Simulation summary

## CuSbTeSe (space group Pnma), temperature: 600, bands: hse06, carriers: electrons, doping: 19
perturbation theory (r2SCAN) results
ε∞ used in AMSET: 16.1

## Ag2ZnTiSe4 (space group I-42m), temperature: 600, bands: hse06, carriers: holes, doping: 19
perturbation theory (r2SCAN) results
ε∞ used in AMSET: 8.3